DFT results

r2SCAN gives Mg5Zr7 in Cm, #8 a resistivity times mean free path along worst axis of 49.2 ×10⁻¹⁶ Ω m².
r2SCAN gives ScZrPd3 in C2/m, #12 a resistivity times mean free path along worst axis of 24.3 ×10⁻¹⁶ Ω m².
r2SCAN predicts that In3Sn in I4/mmm, #139 has a resistivity times mean free path along worst axis of 8.75 ×10⁻¹⁶ Ω m².
r2SCAN predicts that CaPdCuZn in R3m, #160 has a resistivity times mean free path along worst axis of 17.9 ×10⁻¹⁶ Ω m².
r2SCAN predicts that CaLaZn10 in Pmmm, #47 has a resistivity times mean free path along worst axis of 23.2 ×10⁻¹⁶ Ω m².
r2SCAN predicts that Gd3Rh2Cd3 in P-62m, #189 has a resistivity times mean free path along worst axis of 25.6 ×10⁻¹⁶ Ω m² and a spin polarisation of current of -13 %.
r2SCAN predicts that CuAg14Au in Amm2 has a resistivity times mean free path along worst axis of 10.7 ×10⁻¹⁶ Ω m².
r2SCAN gives SrZr2F11 in Ibam, #72 a resistivity times mean free path along worst axis of 174 ×10⁻¹⁶ Ω m² and a spin polarisation of current of -100 %.